DFT results

| Crystal | Symmetry | System | Functional | Result |
|---|---|---|---|---|
| rhombohedral indium gallium zinc oxide | R3m, No. 160 | neutral O vacancy (V(O)), μ_O at the O-rich limit | r2SCAN | formation energy 4.51 eV |
| SiHMe(N1CCC1)(NHiPr), 150 °C | - | - | B3LYP-D3(BJ) energies with OrbMol vibrations in transition-state theory | log₁₀ of the selectivity S for oxide 11.5 |